Calculated properties

| formula | symmetry | case | method | result |
|---|---|---|---|---|
| In5AsSb4 | Cm | (010) surface, 4.6 Å film | HISS+SOC | ionization energy 5.39 eV |
| ZrSn<sub>3</sub>S<sub>7</sub>Se | P1, No. 1 | - | rVV10 | lattice constant a 3.748 Å; lattice constant b 6.542 Å; lattice constant c 12.26 Å |